With r2SCAN+rVV10, we obtain for C4H20FO4P in I41/a a Vzz at the C nucleus of 1.09 ×10²¹ V/m², a carbon electric field gradient (EFG) asymmetry parameter of 0.15, a Vzz at the P nucleus of -0.039 ×10²¹ V/m², a phosphorus electric field gradient (EFG) asymmetry parameter of 0.00, a Vzz at the O nucleus of -12.5 ×10²¹ V/m² and an oxygen electric field gradient (EFG) asymmetry parameter of 0.84.
Calculations on Cs4Ac3BiS8 in R-3m with r2SCAN+rVV10 yield a Vzz at the Bi nucleus of -4.36 ×10²¹ V/m², a bismuth electric field gradient (EFG) asymmetry parameter of 0.00, a Bi quadrupolar coupling constant CQ (absolute value) of 44.5 MHz, a highest ν_NQR(Bi) of 7.42 MHz, a Vzz at the Ac nucleus of 18.1 ×10²¹ V/m² and an actinium electric field gradient (EFG) asymmetry parameter of 0.22.
Calculations on K2SiAs2 in Ibam with r2SCAN+rVV10 yield a Vzz at the As nucleus of -16.4 ×10²¹ V/m², an arsenic electric field gradient (EFG) asymmetry parameter of 0.92, an As quadrupolar coupling constant CQ (absolute value) of 124 MHz and a highest ν_NQR(As) of 70.0 MHz.
Calculations on AgGa2O2(AsO4) in C2/c with DFT (r2SCAN) yield a Vzz at the Ag nucleus of -8.47 ×10²¹ V/m², a silver electric field gradient (EFG) asymmetry parameter of 0.79, a Vzz at the Ga nucleus of -4.55 ×10²¹ V/m², a gallium electric field gradient (EFG) asymmetry parameter of 0.61, a Ga quadrupolar coupling constant CQ (absolute value) of 18.8 MHz and a highest ν_NQR(Ga) of 9.98 MHz.
Calculations on KCuTiTeSe2 in Cmcm with r2SCAN+rVV10 yield a Vzz at the K nucleus of -1.03 ×10²¹ V/m², a potassium electric field gradient (EFG) asymmetry parameter of 0.32, a K quadrupolar coupling constant CQ (absolute value) of 1.50 MHz, a highest ν_NQR(K) of 0.763 MHz, a Vzz at the Cu nucleus of -1.56 ×10²¹ V/m² and a copper electric field gradient (EFG) asymmetry parameter of 0.90.
With DFT (r2SCAN), we obtain for PbGaO(BO3) in Pnma a Vzz at the Pb nucleus of -24.7 ×10²¹ V/m², a lead electric field gradient (EFG) asymmetry parameter of 0.89, a Vzz at the Ga nucleus of -9.64 ×10²¹ V/m², a gallium electric field gradient (EFG) asymmetry parameter of 0.52, a Ga quadrupolar coupling constant CQ (absolute value) of 39.9 MHz and a highest ν_NQR(Ga) of 20.8 MHz.
Calculations on magnesium phosphide in R-3c with DFT (r2SCAN) yield a Vzz at the Mg nucleus of 1.81 ×10²¹ V/m², a magnesium electric field gradient (EFG) asymmetry parameter of 0.18, a Mg quadrupolar coupling constant CQ (absolute value) of 8.70 MHz, a highest ν_NQR(Mg) of 2.59 MHz, a Vzz at the P nucleus of -0.41 ×10²¹ V/m² and a phosphorus electric field gradient (EFG) asymmetry parameter of 0.00.
With DFT (r2SCAN), we obtain for intermetallic ZrPt2Zn3 in P6/mmm a Vzz at the Zr nucleus of 17.0 ×10²¹ V/m², a zirconium electric field gradient (EFG) asymmetry parameter of 0.00, a Zr quadrupolar coupling constant CQ (absolute value) of 72.3 MHz, a highest ν_NQR(Zr) of 21.7 MHz, a Vzz at the Zn nucleus of 7.38 ×10²¹ V/m² and a zinc electric field gradient (EFG) asymmetry parameter of 0.74.
With DFT (r2SCAN), we obtain for intermetallic NbPd4Cu in C2/m a Vzz at the Nb nucleus of 3.83 ×10²¹ V/m², a niobium electric field gradient (EFG) asymmetry parameter of 0.37, a Nb quadrupolar coupling constant CQ (absolute value) of 29.7 MHz, a highest ν_NQR(Nb) of 4.89 MHz, a Vzz at the Cu nucleus of 4.42 ×10²¹ V/m² and a copper electric field gradient (EFG) asymmetry parameter of 0.15.
With r2SCAN+rVV10, we obtain for AgGaTeS in Cc a Vzz at the Ag nucleus of 5.50 ×10²¹ V/m², a silver electric field gradient (EFG) asymmetry parameter of 0.47, a Vzz at the Ga nucleus of -0.66 ×10²¹ V/m², a gallium electric field gradient (EFG) asymmetry parameter of 0.28, a Ga quadrupolar coupling constant CQ (absolute value) of 2.71 MHz and a highest ν_NQR(Ga) of 1.37 MHz.
Calculations on intermetallic Fe5Co6Ga in Immm with DFT (r2SCAN) yield a Vzz at the Ga nucleus of -0.64 ×10²¹ V/m², a gallium electric field gradient (EFG) asymmetry parameter of 0.44, a Ga quadrupolar coupling constant CQ (absolute value) of 2.63 MHz and a highest ν_NQR(Ga) of 1.36 MHz.
Calculations on LiAmF4 (lithium americium fluoride) in I41/a with DFT (r2SCAN) yield a Vzz at the Li nucleus of 0.07 ×10²¹ V/m², a lithium electric field gradient (EFG) asymmetry parameter of 0.00, a Li quadrupolar coupling constant CQ (absolute value) of 0.068 MHz, a highest ν_NQR(Li) of 0.034 MHz, a Vzz at the F nucleus of -3.16 ×10²¹ V/m² and a fluorine electric field gradient (EFG) asymmetry parameter of 0.16.